When FeCoB (space group Ima2) is calculated with PET-OMat-S (machine-learned potential), the lowest optical phonon at the zone centre (negative if imaginary) is 158.3 cm⁻¹.
When FeCoNi (space group I4mm) is calculated with SevenNet-0 (machine-learned potential) (remark: doubtful: it relaxed to a cell whose proportions differ from the given one's by over 8%), the lowest optical phonon at the zone centre (negative if imaginary) is 128.4 cm⁻¹.
When Sn3S2Se4 (space group Cm) is calculated with SevenNet-0+D3(BJ) (machine-learned potential), the lowest optical phonon at the zone centre (negative if imaginary) is 40.29 cm⁻¹.
When In2SeS (space group R3m) is calculated with PET-MAD-S 1.6+D3(BJ) (machine-learned potential), the lowest optical phonon at the zone centre (negative if imaginary) is 20.51 cm⁻¹.